| Compound | Symmetry | Case | Functional | Remark | Magnetic moment [μB per atom] |
|---|---|---|---|---|---|
| pyrophanite (manganese(II) titanate) | #148 | - | DFT (PBEsol) | not the ground state | 1.0 |
| CrNbS$_4$ | #65 | (001)-layered antiferromagnetic order | r2SCAN meta-GGA | - | 0.0 |